| Formula | Symmetry | Method | Remark | Result |
|---|---|---|---|---|
| Er1 Na1 Se2 | R-3m, no. 166 | GW (G0W0@r²SCAN) | 4f levels left out | calculated least direct gap 4.58 eV; quasiparticle weight at valence top 0.79; quasiparticle weight at conduction bottom 0.80 |
| Bi5 Fe2 O12 | C2/m, no. 12 | HSE06 hybrid DFT | - | calculated least direct gap 0.65 eV |